Simulation summary

When ordered Cd0.2Zn0.8Te (space group R3m, #160) is calculated with DFT-HSE06, the theoretical smallest direct gap is 1.851 eV. We ran r²SCAN+rVV10 on HfPtTi2S8 (space group P3m1, #156) and found that its formation energy per atom is -1.38 eV atom⁻¹. When PdGa2F6 (space group Fm-3m) is calculated with SevenNet-l3i5 (machine-learned potential), the softest optical mode frequency at q = 0 (negative if unstable) is -156.7 cm⁻¹. We ran PET-OMAD-S (machine-learned potential) on GaAlPN (space group P-4m2) and found that its formation energy per atom is -0.53 eV atom⁻¹.